Simulation summary

Ga₅IrSi₃O₁₅ [P2₁/m, No. 11], carriers: both / HSE / minimum direct CB1–CB2 splitting near the CBM (HSE06, up to 5 eV) 0.84 eV / smallest principal hole effective mass (HSE06) 1.76 m_0 / assured HSE06 hole DOS effective mass 6.27 m_0 / HSE06 hole complexity factor 2.1 / assured hole complexity factor calculated with the HSE06 hybrid functional 1.6 / smallest HSE06 direct gap between the top two valence bands near the band edge 0.47 eV